First-principles data

* As1 Bi1 Ga12 P6 Sb4 (space group Cm, #8): MACE-MPA-0 (machine-learned potential) energy of formation -0.2 eV per atom
* Li1 Na1 O6 Ta2 (space group Pmm2, #25): r2SCAN+rVV10 (remark: doubtful: it includes the strain energy of another functional's geometry) energy of formation -2.9 eV per atom
* Mo2 Re1 S8 Sn1 (space group P6̄m2, #187): revPBE (remark: doubtful: it includes the strain energy of another functional's geometry) energy of formation -0.3 eV per atom
* PdNi (space group Pm-3m): optB88-vdW (remark: doubtful: it includes the strain energy of another functional's geometry) energy of formation 0.1 eV per atom
* Ga1 S2 Sb1 Te1 (space group Imm2, #44): PET-OMAD-S (machine-learned potential) energy of formation -0.2 eV per atom
* Hf3 P2 S3 (space group P6̄2m, #189): DFT (PBE) energy of formation -1.1 eV per atom
* Ge1 Ni3 Si3 W1 (space group Pm, #6): DFT (PBEsol) energy of formation -0.3 eV per atom
* ordered Mo₀.₅W₀.₅Te₂ (space group P6̄m2, #187): MS2 (remark: doubtful: it includes the strain energy of another functional's geometry) energy of formation -0.2 eV per atom
* Al4 S2 Se1 Te1 (space group P3m1, #156): DFT-LDA energy of formation -0.7 eV per atom
* rutile-type SiO₂: PW91 (remark: doubtful: it includes the strain energy of another functional's geometry) energy of formation -2.6 eV per atom [measured: formation enthalpy = -874.4 kJ/mol (stishovite, 298 K)]
* Co2 F7 Na1 Sr1 (space group Imma, #74): PBE+U energy of formation -3.0 eV per atom
* ordered MoS₀.₅Se₁.₅ (space group P6̄m2, #187): r2SCAN+D3(BJ)-ATM energy of formation -0.8 eV per atom
* Fe17 Th2 (space group R3̄m, #166): MACE-MPA-0 (machine-learned potential) energy of formation 0.0 eV per atom
* Ge2 Ni1 Si2 Zr1 (space group C2, #5): DFT (PBEsol) energy of formation -0.2 eV per atom
* Al2 Co1 Cu1 (space group Fm3̄m, #225): DFT-LDA energy of formation -0.4 eV per atom
* ordered Ge₀.₅Sn₀.₅O (space group P4mm, #99): r2SCAN+rVV10 (remark: doubtful: it includes the strain energy of another functional's geometry) energy of formation -1.3 eV per atom